r2SCAN+U gives bustamite-type CaFeSi₂O₆ a mean Bader charge (Ca) of 1.64 e, a mean Bader charge (Fe) of 1.51 e, a mean Bader charge (Si) of 3.32 e and a mean Bader charge (O) of -1.63 e.
r²SCAN predicts that hexagonal ZrPdAl in P-62m, hexagonal has a mean Bader charge (Zr) of 1.61 e, a mean Bader charge (Pd) of -2.62 e and a mean Bader charge (Al) of 1.01 e.
r2SCAN+rVV10 gives BaAg2GeTeS3 in P1 a mean Bader charge (Ag) of 0.31 e, a mean Bader charge (Ba) of 1.50 e, a mean Bader charge (Ge) of 1.20 e, a mean Bader charge (Te) of -0.52 e and a mean Bader charge (S) of -0.93 e.
r²SCAN gives tetragonal Nb₂MoIr in P4/mmm, tetragonal a mean Bader charge (Nb) of 1.00 e, a mean Bader charge (Mo) of -0.49 e and a mean Bader charge (Ir) of -1.52 e.
r2SCAN+rVV10 predicts that orthorhombic La₄AsP₂S in Imma, orthorhombic has a mean Bader charge (La) of 1.68 e, a mean Bader charge (As) of -1.70 e, a mean Bader charge (P) of -1.78 e and a mean Bader charge (S) of -1.45 e.
r²SCAN predicts that ZrRh3Al2 in P4/mmm has a mean Bader charge (Zr) of 1.51 e, a mean Bader charge (Rh) of -1.85 e and a mean Bader charge (Al) of 2.02 e.
r²SCAN gives CrRhIr6 in P4/mmm a mean Bader charge (Cr) of 1.14 e, a mean Bader charge (Rh) of 0.16 e and a mean Bader charge (Ir) of -0.22 e.
r²SCAN gives tetragonal TiHg₂Cd in P4/mmm, tetragonal a mean Bader charge (Ti) of 1.26 e, a mean Bader charge (Hg) of -0.68 e and a mean Bader charge (Cd) of 0.10 e.
r²SCAN gives NiInSn in F-43m a mean Bader charge (Ni) of -0.57 e, a mean Bader charge (In) of 0.42 e and a mean Bader charge (Sn) of 0.16 e.
r2SCAN+rVV10 predicts that monoclinic Rb₂ZrTe₃ in C2/c, monoclinic has a mean Bader charge (Rb) of 0.80 e, a mean Bader charge (Zr) of 1.76 e and a mean Bader charge (Te) of -1.12 e.
r²SCAN predicts that tetragonal BaAuSnGe₂ in I4mm, tetragonal has a mean Bader charge (Ba) of 1.31 e, a mean Bader charge (Au) of -0.87 e, a mean Bader charge (Sn) of -0.03 e and a mean Bader charge (Ge) of -0.20 e.
r²SCAN predicts that monoclinic Pd₂Au₃In₂ in C2/m, monoclinic has a mean Bader charge (Pd) of -0.24 e, a mean Bader charge (Au) of -0.41 e and a mean Bader charge (In) of 0.85 e.
r²SCAN gives monoclinic IrBiSb in P2₁/c, monoclinic a mean Bader charge (Ir) of -0.82 e, a mean Bader charge (Bi) of 0.38 e and a mean Bader charge (Sb) of 0.45 e.
r²SCAN predicts that tetragonal CaYRhPd in P4mm, tetragonal has a mean Bader charge (Ca) of 1.32 e, a mean Bader charge (Y) of 1.62 e, a mean Bader charge (Rh) of -1.57 e and a mean Bader charge (Pd) of -1.36 e.
r²SCAN gives Sc2PtGa3 in Pmm2 a mean Bader charge (Sc) of 1.57 e, a mean Bader charge (Pt) of -1.64 e and a mean Bader charge (Ga) of -0.50 e.
r²SCAN gives tetragonal CaPdAuGa₂ in P4/nmm, tetragonal a mean Bader charge (Ca) of 1.45 e, a mean Bader charge (Pd) of -0.69 e, a mean Bader charge (Au) of -1.35 e and a mean Bader charge (Ga) of 0.29 e.
r²SCAN predicts that Nb2V3Ga in P63/mmc has a mean Bader charge (Nb) of 0.46 e, a mean Bader charge (V) of 0.04 e and a mean Bader charge (Ga) of -1.04 e.
r²SCAN predicts that monoclinic Ba₃Au₂In₄ in C2/m, monoclinic has a mean Bader charge (Ba) of 1.24 e, a mean Bader charge (Au) of -1.10 e and a mean Bader charge (In) of -0.38 e.
r²SCAN predicts that Ni3Cu in Pnma has a mean Bader charge (Ni) of -0.01 e and a mean Bader charge (Cu) of 0.04 e.
r²SCAN predicts that tetragonal Cu₄Zn₈In in I4/mmm, tetragonal has a mean Bader charge (Cu) of -0.24 e, a mean Bader charge (Zn) of 0.08 e and a mean Bader charge (In) of 0.34 e.
r2SCAN+U gives orthorhombic UNb₂O₇ in Cmcm, orthorhombic a mean Bader charge (U) of 2.73 e, a mean Bader charge (Nb) of 2.86 e and a mean Bader charge (O) of -1.21 e.
r²SCAN predicts that CuAu6Zn8 in R-3 has a mean Bader charge (Cu) of 0.30 e, a mean Bader charge (Au) of -0.78 e and a mean Bader charge (Zn) of 0.55 e.
r²SCAN gives cubic RaEuHfSnO₆ in F-43m, cubic a mean Bader charge (Ra) of 1.60 e, a mean Bader charge (Eu) of 1.61 e, a mean Bader charge (Hf) of 2.68 e, a mean Bader charge (Sn) of 2.57 e and a mean Bader charge (O) of -1.41 e.
r²SCAN predicts that tetragonal SrCa₂BN₃ in P4/mmm, tetragonal has a mean Bader charge (Sr) of 1.43 e, a mean Bader charge (Ca) of 1.45 e, a mean Bader charge (B) of 2.08 e and a mean Bader charge (N) of -2.14 e.
r²SCAN gives rhombohedral V₁₂Cr in R-3m, rhombohedral a mean Bader charge (V) of 0.08 e and a mean Bader charge (Cr) of -0.93 e.
r²SCAN predicts that CuAu4Si in P4/mmm has a mean Bader charge (Cu) of 0.35 e, a mean Bader charge (Au) of -0.34 e and a mean Bader charge (Si) of 1.01 e.
r²SCAN gives orthorhombic Mo₅Cr in Cmmm, orthorhombic a mean Bader charge (Mo) of -0.05 e and a mean Bader charge (Cr) of 0.27 e.
r²SCAN gives tetragonal Zn₅Ga in P4/mmm, tetragonal a mean Bader charge (Zn) of 0.01 e and a mean Bader charge (Ga) of -0.06 e.
r²SCAN predicts that orthorhombic TaPdGe in Pnma, orthorhombic has a mean Bader charge (Ta) of 1.14 e, a mean Bader charge (Pd) of -0.67 e and a mean Bader charge (Ge) of -0.46 e.
r²SCAN gives monoclinic La₂Os₂Ge₂C in C2/m, monoclinic a mean Bader charge (La) of 1.56 e, a mean Bader charge (Os) of -0.57 e, a mean Bader charge (Ge) of -0.43 e and a mean Bader charge (C) of -1.13 e.
r²SCAN gives trigonal MnCo₃Ga₂ in P-3m1, trigonal a mean Bader charge (Mn) of 0.56 e, a mean Bader charge (Co) of -0.35 e and a mean Bader charge (Ga) of 0.25 e.
r²SCAN gives Pd3PtGe in C2/m a mean Bader charge (Pd) of -0.10 e, a mean Bader charge (Pt) of -0.39 e and a mean Bader charge (Ge) of 0.68 e.